Calculated properties

formula  method  remark  result
Al0.25Ga0.75As/In0.625Al0.125Ga0.25P on GaAs(001)  HSE06+SOC  -  CBM of In0.625Al0.125Ga0.25P relative to Al0.25Ga0.75As -0.0588 eV; VBM of Al0.25Ga0.75As relative to In0.625Al0.125Ga0.25P 0.352 eV; calculated band gap of Al0.25Ga0.75As 1.62 eV; calculated band gap of In0.625Al0.125Ga0.25P 1.92 eV
β-Al1.25In0.5Ga0.25O3/β-In0.25Ga1.75O3 on β-Ga2O3(−201)  a dielectric-dependent hybrid+SOC  -  CBM of β-In0.25Ga1.75O3 relative to β-Al1.25In0.5Ga0.25O3 -0.668 eV; calculated band gap of β-Al1.25In0.5Ga0.25O3 5.59 eV; calculated band gap of β-In0.25Ga1.75O3 4.87 eV
Al0.1875Ga0.8125N/Al0.75Ga0.25N on Al0.1875Ga0.8125N(0001)  HSE06+SOC  -  CBM of Al0.75Ga0.25N relative to Al0.1875Ga0.8125N 0.697 eV; calculated band gap of Al0.1875Ga0.8125N 3.60 eV; calculated band gap of Al0.75Ga0.25N 4.64 eV
In0.375Al0.375Ga0.25As0.1875P0.6875Sb0.125/InP on InP(001)  HSE06+SOC  -  CBM of InP relative to In0.375Al0.375Ga0.25As0.1875P0.6875Sb0.125 -0.435 eV; VBM of In0.375Al0.375Ga0.25As0.1875P0.6875Sb0.125 relative to InP 0.302 eV; calculated band gap of In0.375Al0.375Ga0.25As0.1875P0.6875Sb0.125 1.52 eV; calculated band gap of InP 1.38 eV
InAlN (In fraction 0.3125)/AlGaN (Al fraction 0.3125) on GaN(0001)  HSE06+SOC  -  CBM of Al0.3125Ga0.6875N relative to In0.3125Al0.6875N 0.575 eV; calculated band gap of Al0.3125Ga0.6875N 3.80 eV
ZnCdTe (Zn fraction 0.875)/ZnTe on GaSb(001)  HSE06+SOC  -  CBM of ZnTe relative to Zn0.875Cd0.125Te 0.107 eV; VBM of Zn0.875Cd0.125Te relative to ZnTe 0.0112 eV; calculated band gap of Zn0.875Cd0.125Te 1.84 eV; calculated band gap of ZnTe 1.96 eV
MgS/Ge on GaAs(110)  HSE06+SOC  this method failed a lab check: barrier for electrons  CBM of Ge relative to MgS -0.507 eV
β-Al0.75In0.25GaO3/β-Ga2O3 on β-Al0.25In0.25Ga1.5O3(−201)  a dielectric-dependent hybrid+SOC  -  CBM of β-Ga2O3 relative to β-Al0.75In0.25GaO3 -0.536 eV; calculated band gap of β-Al0.75In0.25GaO3 5.39 eV; calculated band gap of β-Ga2O3 4.89 eV
Al0.75Ga0.25As/In0.125Al0.125Ga0.75As0.375P0.625 on GaAs(001)  HSE06+SOC  -  CBM of In0.125Al0.125Ga0.75As0.375P0.625 relative to Al0.75Ga0.25As 0.0340 eV; VBM of Al0.75Ga0.25As relative to In0.125Al0.125Ga0.75As0.375P0.625 -0.138 eV; calculated band gap of Al0.75Ga0.25As 1.96 eV; calculated band gap of In0.125Al0.125Ga0.75As0.375P0.625 1.86 eV
ZnCdSe (Zn fraction 0.6875)/Zn0.5625Cd0.4375Se0.75Te0.25 on Zn0.75Cd0.25Se(001)  HSE06+SOC  -  CBM of Zn0.5625Cd0.4375Se0.75Te0.25 relative to Zn0.6875Cd0.3125Se 0.00204 eV; VBM of Zn0.6875Cd0.3125Se relative to Zn0.5625Cd0.4375Se0.75Te0.25 -0.481 eV; calculated band gap of Zn0.6875Cd0.3125Se 1.91 eV; calculated band gap of Zn0.5625Cd0.4375Se0.75Te0.25 1.43 eV
GaAs0.5Sb0.5/Al0.8125Ga0.1875As0.8125Sb0.1875 on InP(001)  HSE06+SOC  -  CBM of Al0.8125Ga0.1875As0.8125Sb0.1875 relative to GaAs0.5Sb0.5 0.244 eV; VBM of GaAs0.5Sb0.5 relative to Al0.8125Ga0.1875As0.8125Sb0.1875 0.548 eV; calculated band gap of GaAs0.5Sb0.5 0.741 eV; calculated band gap of Al0.8125Ga0.1875As0.8125Sb0.1875 1.53 eV
ZnMgSe (Zn fraction 0.125)/MgSSe (Se fraction 0.75) on InP(001)  HSE06+SOC  -  CBM of MgS0.25Se0.75 relative to Zn0.125Mg0.875Se 0.128 eV; VBM of Zn0.125Mg0.875Se relative to MgS0.25Se0.75 0.199 eV; calculated band gap of Zn0.125Mg0.875Se 3.30 eV; calculated band gap of MgS0.25Se0.75 3.62 eV
SrZr0.75Sn0.25O3/Ba0.5Sr0.5HfO3 on LaInO3(001)  a dielectric-dependent hybrid+SOC  this method failed a lab check: barrier for electrons  CBM of Ba0.5Sr0.5HfO3 relative to SrZr0.75Sn0.25O3 -0.0605 eV
InAlSb (In fraction 0.875)/InGaSb (In fraction 0.75) on In0.75Ga0.25Sb(001)  HSE06+SOC  -  CBM of In0.75Ga0.25Sb relative to In0.875Al0.125Sb -0.222 eV; VBM of In0.875Al0.125Sb relative to In0.75Ga0.25Sb -0.0202 eV; calculated band gap of In0.875Al0.125Sb 0.319 eV; calculated band gap of In0.75Ga0.25Sb 0.0768 eV
ZnCdTe (Zn fraction 0.125)/Hg0.3125Mg0.6875Se0.125Te0.875 on Zn0.25Cd0.75Te(001)  HSE06+SOC  -  CBM of Hg0.3125Mg0.6875Se0.125Te0.875 relative to Zn0.125Cd0.875Te -0.0576 eV; VBM of Zn0.125Cd0.875Te relative to Hg0.3125Mg0.6875Se0.125Te0.875 0.317 eV; calculated band gap of Zn0.125Cd0.875Te 1.30 eV; calculated band gap of Hg0.3125Mg0.6875Se0.125Te0.875 1.56 eV
AlGaN (Al fraction 0.125)/GaN on AlN(0001)  HSE06+SOC  -  CBM of GaN relative to Al0.125Ga0.875N -0.143 eV; calculated band gap of Al0.125Ga0.875N 3.58 eV; calculated band gap of GaN 3.32 eV